First-principles data

Compound & Space group & Functional & Width of hyperbolic range [eV] & Mean interband ε2 from 800 to 2500 nm \\
\hline
Ca$_{2}$Zn$_{6}$Al & P$\bar{3}$m1 & DFT-r2SCAN & 0.00 & 59 \\
Sr$_{2}$Pd$_{4}$ZnIn$_{3}$ & P$\bar{4}$m2 & DFT-r2SCAN & 0.00 & 35 \\